crystal, space group, method, shear modulus (Hill average) [GPa], Young's modulus (Hill average) [GPa], elastic constant C11 [GPa], elastic constant C12 [GPa], elastic constant C13 [GPa], elastic constant C33 [GPa]
CsAgRuBr₆, "P312, No. 149", PET-OMat-S (machine-learned potential), 3.42, 9.29, 19.32, 12.31, 6.66, 12.20